* WSbI (P-6m2): rev-vdW-DF2 formation energy 0.45 eV per atom
* CdHgSeTe (P3m1): DFT-PBEsol average volume per atom 31.5 Å³/atom